Calculated properties

r2SCAN+DMFT at 600 K with J = 1.3 eV and a fixed double counting, paramagnetic, with an assumed rate for phonons run on NdFe2P2 (I4/mmm, no. 139), j: 1.3, double counting: fixed, bands: r2scan, kelvin: 600 finished: paramagnet's resistivity at 600 K by DMFT = 82 μΩ cm
r2SCAN+U with independent particles and r2SCAN+U's gap run on K2Cu3Ge5O14 (P-1, no. 2) finished: electronic permittivity by independent particles = 3.42, absorption coefficient at 589 nm = 0.00 per μm